Calculated properties

Task: estimate the r2SCAN+rVV10 result for one Na atom on free-standing graphene with a trivacancy (where it lands) (remark: this method missed its lab check).
Answer: distance from the sheet's mid-plane 1.75 Å

Q: What does r2SCAN+rVV10 give for Rh single atom on pristine 1T-phase HfS2 monolayer, free-standing (where it lands) (remark: this method missed its lab check)?
A: The distance from the sheet's mid-plane is 2.03 Å.

Q: What does r2SCAN+rVV10 give for one Fe atom on free-standing pristine monolayer GaSe (at the transition state for passing through)?
A: The distance from the sheet's mid-plane is 4.07 Å, the Bader charge of Fe is 0.32 e, the Hirshfeld moment of Fe is 3.66 μB, the net spin moment is 4 μB, the shortest Fe-Se distance is 2.55 Å and the deformation energy of the sheet is 0.05 eV.

Task: estimate the r2SCAN+rVV10 result for isolated Cu atom on suspended pristine single-layer h-BN (at the transition state for passing through).
Answer: distance from the sheet's mid-plane 1.01 Å, Bader charge of Cu 0.59 e, Hirshfeld moment of Cu 0.09 μB, net spin moment 1 μB, shortest Cu-N distance 1.90 Å and shortest Cu-B distance 1.90 Å

Task: estimate the r2SCAN+rVV10 result for one Sb atom on free-standing monolayer 1H-MoS2 with a vacancy of one Mo and all its six S neighbours (where it lands) (remark: this method missed its lab check).
Answer: distance from the sheet's mid-plane 0.01 Å

Task: estimate the r2SCAN+rVV10 result for a single Se atom interacting with a free-standing graphene sheet with one C vacancy (at the transition state for passing through).
Answer: distance from the sheet's mid-plane 0.21 Å, Bader charge of Se 0.65 e, magnetic moment in the PAW sphere of Se 0.00 μB, shortest distance from the guest Se to the sheet's C 1.76 Å, largest displacement of an atom of the sheet 0.87 Å and deformation energy of the sheet 2.24 eV

Q: What does r2SCAN+rVV10 give for isolated Y atom on substrate-free 1T-SnS2 single layer with a cross-layer S vacancy pair on nearest-neighbour top and bottom sites (at the transition state for passing through)?
A: The distance from the sheet's mid-plane is 1.77 Å, the Bader charge of Y is 1.86 e, the Hirshfeld moment of Y is 0.05 μB, the net spin moment is 1 μB, the shortest Y-S distance is 2.59 Å and the shortest Y-Sn distance is 3.05 Å.

Q: What does r2SCAN+rVV10 give for one Ag atom on free-standing monolayer 1T-ZrS2 with two S vacancies, one in each face and as close as they can be (where it lands) (remark: this method missed its lab check)?
A: The distance from the sheet's mid-plane is 1.72 Å.

Q: What does r2SCAN+rVV10 give for single Y atom on defective monolayer h-BN (free-standing, single B vacancy) (where it lands) (remark: this method missed its lab check)?
A: The distance from the sheet's mid-plane is 1.59 Å.

Q: What does r2SCAN+rVV10 give for one Li atom on suspended single-layer 1H-WSe2 with two adjacent Se2 double vacancies, each an empty column (where it lands) (remark: this method missed its lab check)?
A: The distance from the sheet's mid-plane is 2.28 Å.

Task: estimate the r2SCAN+rVV10 result for isolated Na atom on substrate-free 1T-PtS2 single layer with a cross-layer S vacancy pair on nearest-neighbour top and bottom sites (where it lands) (remark: this method missed its lab check).
Answer: distance from the sheet's mid-plane 2.49 Å

Q: What does r2SCAN+rVV10 give for Cu on free-standing pristine 1L 1H-WSe2 under +4% biaxial strain (tensile) (where it lands) (remark: this method missed its lab check)?
A: The distance from the sheet's mid-plane is 2.65 Å.

Q: What does r2SCAN+rVV10 give for single Bi atom on defective monolayer h-BN (free-standing, single B vacancy) (at the transition state for passing through) (remark: the saddle is unconfirmed)?
A: The distance from the sheet's mid-plane is 0.63 Å, the Bader charge of Bi is 1.26 e, the Hirshfeld moment of Bi is 0.87 μB, the net spin moment is 2 μB, the shortest Bi-N distance is 2.09 Å and the deformation energy of the sheet is 2.79 eV.

Task: estimate the r2SCAN+rVV10 result for one Au atom on free-standing pristine monolayer 1T-HfSe2 (at the transition state for passing through).
Answer: distance from the sheet's mid-plane 0.11 Å, Bader charge of Au -0.33 e, shortest Au-Se distance 2.44 Å, shortest Au-Hf distance 2.63 Å and deformation energy of the sheet 2.89 eV

Task: estimate the r2SCAN+rVV10 result for single Ni atom on freestanding pristine monolayer MoTe2 in the 1H phase (at the transition state for passing through).
Answer: distance from the sheet's mid-plane 0.00 Å, Bader charge of Ni -0.20 e, Hirshfeld moment of Ni 0.00 μB, net spin moment 0 μB, shortest Ni-Mo distance 2.36 Å and shortest Ni-Te distance 2.69 Å

Task: estimate the r2SCAN+rVV10 result for one K atom on free-standing monolayer 1H-MoS2 with three empty S columns about one ring (where it lands) (remark: this method missed its lab check).
Answer: distance from the sheet's mid-plane 3.34 Å